Formula	Symmetry	System	Theory	Remark	Result	observed
Ag3In3Bi2	Pm	+1% biaxial strain parallel to (001)	DFT (r2SCAN)	-	lattice parameter along the a axis 5.718 angstrom; b-axis length 4.599 angstrom; unit-cell parameter c 7.786 angstrom; ρ_calc 9.047 g/cm³; average nearest-neighbor distance ⟨dNN⟩ 2.915 angstrom; shortest center-to-vertex distance in the Ag coordination polyhedron 2.855 angstrom	-
A15 Ta3Si	-	-	DFT-PBEsol	without LO-TO splitting	ω_max(Γ) 264 cm⁻¹	-
TiWO2	P-6	-	r²SCAN+rVV10	-	calculated bandgap energy 0.00 eV	-
rock salt ScN	-	-	DFT-PBEsol	-	Poisson's ratio (Hill) 0.189; longitudinal wave velocity of the polycrystalline aggregate 10.02 km/s; aggregate shear-wave velocity VS 6.202 km/s; Debye temperature (elastic) 912.1 K	Debye temperature 721 K